Within HSE06 on r2SCAN geometries, a Zn atom (bonded to 4 O; 3.34 Å from the defect) at interstitial H (charge -1; as H on metal; nearest metals In at 1.9 Å, In at 2.0 Å, Zn at 2.2 Å, Ga at 3.2 Å and Zn at 3.3 Å) in low-density amorphous InGaZnO₄ (5.53 g/cm³) (remark: such values missed their lab check; a learned potential made the glass; usually not the lowest form at this charge) is found to have an electric quadrupole interaction constant C_Q(⁶⁷Zn) of 42.4 MHz.